Simulation summary

Q: What does PBEsol give for AlScGa$_{2}$O$_{6}$ (space group R3)?
A: The hole mass (harmonic mean over directions) is 2.050 m_e, the shear modulus (Hill average) is 95.16 GPa, the Young's modulus (Hill average) is 248.1 GPa, the highest zone-centre vibration of the computed cell is 674.3 cm⁻¹, the energy of mixing from GaAlO3 and GaScO3 in the R3c structure is 14.13 meV/atom and the Poisson's ratio (Hill average) is 0.304.

Task: estimate the PBEsol result for BiZnMgSbN$_{4}$ (space group Pc) (remark: doubtful).
Answer: hole mass (harmonic mean over directions) 0.988 m_e

Q: What does TPSS give for BaPtO3 (space group P63mc) (remark: doubtful)?
A: The hole mass (harmonic mean over directions) is 2.588 m_e.

Task: estimate the PBEsol result for B$_{4}$P$_{3}$Sb (space group I$\bar{4}$2m) (remark: doubtful: it relaxed to a cell whose proportions differ from the given one's by over 8%).
Answer: hole mass (harmonic mean over directions) 0.274 m_e

Q: What does r2SCAN+rVV10 give for a sheet of Hf2Pt3S7Se3 (space group Cm) (2 layers)?
A: The hole mass (harmonic mean over directions) is 0.256 m_e.

Q: What does r2SCAN+rVV10 give for GaYI$_{2}$Cl$_{2}$ (space group P$\bar{1}$)?
A: The hole mass (harmonic mean over directions) is 0.772 m_e, the shear modulus (Hill average) is 5.49 GPa, the Young's modulus (Hill average) is 14.47 GPa, the highest zone-centre vibration of the computed cell is 262.0 cm⁻¹, the energy of mixing from YGaI4 and YGaCl4 in the C2/m structure is 9.219 meV/atom and the Poisson's ratio (Hill average) is 0.318.

Task: estimate the PBEsol+D3 result for Cu$_{3}$Na$_{3}$P$_{2}$S$_{8}$ (space group P1) (remark: doubtful).
Answer: hole mass (harmonic mean over directions) 1.073 m_e

Task: estimate the HSE06 result for Na2ZnSnSSe3 (space group Cm) (remark: doubtful).
Answer: hole mass (harmonic mean over directions) 0.908 m_e

Q: What does BEEF-vdW give for BaMo2F8 (space group Immm) (remark: not the ground state; doubtful)?
A: The hole mass (harmonic mean over directions) is 2.859 m_e.

Q: What does r2SCAN give for Sn$_{4}$GeTe$_{5}$ (space group I4)?
A: The hole mass (harmonic mean over directions) is 0.115 m_e.

Task: estimate the r2SCAN result for SnCsFBr$_{2}$ (space group P2$_{1}$/m) (remark: doubtful).
Answer: hole mass (harmonic mean over directions) 1.136 m_e

Q: What does EV93 give for Zn$_{3}$Mg$_{2}$SSe$_{4}$ (space group R3m)?
A: The hole mass (harmonic mean over directions) is 0.480 m_e.

Q: What does r2SCAN+D3(BJ) give for a two-dimensional structure of CaSrI$_{4}$ (space group P2/m) (number of layers: 2)?
A: The hole mass (harmonic mean over directions) is 3.060 m_e.

Task: estimate the rMS-RPBEl result for a two-dimensional structure of HfSSe (space group C2/c) (number of layers: 2).
Answer: hole mass (harmonic mean over directions) 0.231 m_e

Task: estimate the r2SCAN result for Cd$_{3}$PbSeS$_{3}$ (space group Cm).
Answer: hole mass (harmonic mean over directions) 0.878 m_e, shear modulus (Hill average) 12.12 GPa, Young's modulus (Hill average) 32.87 GPa, energy of mixing from PbCd3S4 and PbCd3Se4 in the Cm structure -0.488 meV/atom, Poisson's ratio (Hill average) 0.357 and longitudinal speed of sound in a polycrystal 3.136 km/s

Q: What does HSE06 give for Ag$_{2}$Ba$_{2}$S$_{2}$Se (space group C2/m) (remark: doubtful)?
A: The hole mass (harmonic mean over directions) is 0.611 m_e.

Task: estimate the BEEF-vdW result for Zn$_{2}$BeSeTe$_{2}$ (space group P3m1).
Answer: hole mass (harmonic mean over directions) 0.255 m_e

Q: What does r2SCAN give for HgAg$_{2}$SI$_{2}$ (space group Cmc2$_{1}$) (remark: doubtful: two programs disagree under PBEsol)?
A: The hole mass (harmonic mean over directions) is 1.921 m_e.

Q: What does rVV10 give for WMo3Se4Te4 (space group Cm)?
A: The hole mass (harmonic mean over directions) is 1.101 m_e.

Q: What does WC give for Ag2Hg6BiSbO12 (space group R-3) (remark: doubtful: the gap is so narrow that the bands may be inverted)?
A: The hole mass (harmonic mean over directions) is 1.571 m_e.

Task: estimate the M06-SX result for Ga$_{4}$SiGeSe$_{2}$ (space group I$\bar{4}$).
Answer: hole mass (harmonic mean over directions) 0.189 m_e

Task: estimate the r2SCAN result for MgPbAsO$_{4}$F (space group C2/c).
Answer: hole mass (harmonic mean over directions) 1.853 m_e

Task: estimate the mBEEF result for BiHgRbBr$_{6}$ (space group P312) (remark: doubtful).
Answer: hole mass (harmonic mean over directions) 6.916 m_e

Q: What does LDA give for K$_{4}$Ag$_{2}$SbBi (space group Amm2) (remark: doubtful)?
A: The hole mass (harmonic mean over directions) is 1.674 m_e.

Task: estimate the r2SCAN+D3(BJ) result for Ga$_{4}$In$_{2}$Te$_{5}$Se (space group Cm).
Answer: hole mass (harmonic mean over directions) 0.359 m_e

Q: What does GAM give for Cu$_{3}$CaSi$_{4}$O$_{12}$ (space group Im$\bar{3}$)?
A: The hole mass (harmonic mean over directions) is 3.175 m_e and the largest spin moment on one atom is 0.553 μB.

Task: estimate the LDA result for BiAs$_{3}$Se$_{6}$ (space group P2$_{1}$/m).
Answer: hole mass (harmonic mean over directions) 0.511 m_e

Task: estimate the PBEsol result for Ag3Al2GaS6 (space group P31m).
Answer: hole mass (harmonic mean over directions) 0.627 m_e, shear modulus (Hill average) 33.13 GPa, Young's modulus (Hill average) 88.11 GPa, highest zone-centre vibration of the computed cell 420.9 cm⁻¹, energy of mixing from AgAlS2 and AgGaS2 in the P3m1 structure 1.613 meV/atom and Poisson's ratio (Hill average) 0.330

Task: estimate the TASK result for NbKCsFrO$_{4}$ (space group I$\bar{4}$) (remark: doubtful).
Answer: hole mass (harmonic mean over directions) 7.611 m_e

Q: What does PBEsol give for RbMgSb (space group P4/nmm)?
A: The hole mass (harmonic mean over directions) is 0.478 m_e, the shear modulus (Hill average) is 13.92 GPa, the Young's modulus (Hill average) is 34.59 GPa, the elastic constant C11 is 52.37 GPa and the elastic constant C12 is 7.74 GPa.

Task: estimate the mBJ result for PbSrBaS$_{4}$ (space group P2$_{1}$/m).
Answer: hole mass (harmonic mean over directions) 0.790 m_e

Task: estimate the PBEsol result for Mg$_{2}$AsP$_{7}$ (space group P1) (remark: doubtful: the gap is so narrow that the bands may be inverted).
Answer: hole mass (harmonic mean over directions) 0.312 m_e